Computed values

r2SCAN run on tetragonal LaSnGe2 [P4/mmm, No. 123] finished: N(EF) with SOC = 0.55 per eV per atom
r2SCAN run on Ba2Pt3InSn4 [P-4m2] finished: N(EF) with SOC = 0.41 per eV per atom
r2SCAN run on rhombohedral Pt2CuIn4 [R-3m, No. 166] finished: N(EF) with SOC = 0.40 per eV per atom
r2SCAN+rVV10 run on hexagonal FrNbTe3 [P63mc, No. 186] finished: N(EF) with SOC = 0.20 per eV per atom